Crystal  Symmetry  Case  Method  Remark  Result
Sr<sub>32</sub>V<sub>7</sub>WN<sub>32</sub>  P1, no. 1  -  hybrid DFT (HSE06)  -  calculated bandgap energy 0.5 eV
ilmenite CdSnO3  R-3  -  DFT (r2SCAN)  -  volume per atom 13 Å³/atom
tetragonal PbTiO3  P4mm  (001) surface  DFT (r2SCAN)  -  specific surface energy 0.7 J m⁻²
perovskite YVO<sub>3</sub>  Pnma, no. 62  -  r²SCAN+U+rVV10  -  density 5.57 g/cm³; energy above the convex hull of competing phases -62 meV per atom
KPt<sub>2</sub>Te<sub>3</sub>  R-3m, no. 166  -  r²SCAN+rVV10  -  bulk modulus K 31 GPa
BiInTe  Pnma, no. 62  -  DFT (r2SCAN)  -  electron effective mass for density of states calculations 0.38 m₀; density of states effective mass of holes m<sub>dh</sub> 1.46 m₀; average hole effective mass (r2SCAN) 0.64 m₀; minimum energy separation to the next conduction band for states near the CBM 0.67 eV; effective electron mass m<sub>n</sub>* in the direction of lowest mass 0.09 m₀; effective electron mass m<sub>n</sub>* in the direction of largest mass 0.85 m₀
Fe<sub>13</sub>Si<sub>3</sub>  Pm-3m, no. 221  -  DFT (r2SCAN)  -  shear modulus G 47 GPa; modulus of elasticity 130 GPa
Ti2NbPd  Fm-3m  -  DFT (r2SCAN)  -  shear modulus G 54 GPa; modulus of elasticity 144 GPa
YIrO<sub>4</sub>  P2<sub>1</sub>/c, no. 14  -  hybrid DFT (HSE06)  -  calculated minimum vertical gap between the valence and conduction bands 1.30 eV
NiCu<sub>3</sub>  Pm-3m, no. 221  -  DFT (r2SCAN)  -  volume per atom 11 Å³/atom
Nb<sub>3</sub>AlC  Cmcm, no. 63  P at an interstitial site  DFT (r2SCAN)  with one C atom pushed out of its site, with the framework broken  binding energy for single-P insertion -1.79 eV
Ag<sub>2</sub>SiS<sub>3</sub>  Cmc2<sub>1</sub>, no. 36  -  hybrid DFT (HSE06)  -  calculated bandgap energy 2.3 eV
Y<sub>8</sub>C<sub>3</sub>O<sub>2</sub>  C2/m, no. 12  (221) face  r²SCAN+rVV10  -  specific surface energy 1.1 J m⁻²
YAl<sub>3</sub>N<sub>4</sub>  Cm, no. 8  -  DFT (r2SCAN)  or more  maximum eigenvalue of the hole effective-mass tensor 50 m₀
Al<sub>2</sub>SeS<sub>2</sub>  Cc, no. 9  -  DFT (r2SCAN)  -  bulk modulus K 36 GPa
hafnium silicon telluride  P4/nmm, no. 129  -  r²SCAN+D4  -  bulk modulus K 49 GPa